{"formula": "tetragonal intermetallic Ni8Sn", "sg": "I4/mmm", "xc": "PBEsol", "mean atomic volume [A^3/atom]": 11.3}
{"formula": "monoclinic BiSbSe4", "sg": "Cm", "xc": "r²SCAN+rVV10", "mean atomic volume [A^3/atom]": 27.7}
{"formula": "monoclinic Y2(CN2)3 (yttrium carbodiimide)", "sg": "C2/m", "xc": "r2SCAN", "mean atomic volume [A^3/atom]": 12.8}
{"formula": "triclinic ruthenium niobium oxide (RuNbO5)", "sg": "P-1", "xc": "HSE06+D3", "mean atomic volume [A^3/atom]": 11.0}
{"formula": "cubic magnesium antimonide (MgSb3)", "sg": "Im-3", "case": "spin polarization neglected", "xc": "r²SCAN+rVV10", "mean atomic volume [A^3/atom]": 31.4}
{"formula": "ZnInGeN3", "sg": "P21", "xc": "r2SCAN", "mean atomic volume [A^3/atom]": 12.7}
{"formula": "triclinic bismuth copper tin sulfide (BiCu3SnS4)", "sg": "P1", "xc": "r²SCAN+rVV10", "mean atomic volume [A^3/atom]": 20.8}
{"formula": "trigonal intermetallic Mn3CoIr4", "sg": "P-3m1", "xc": "r2SCAN", "mean atomic volume [A^3/atom]": 13.7}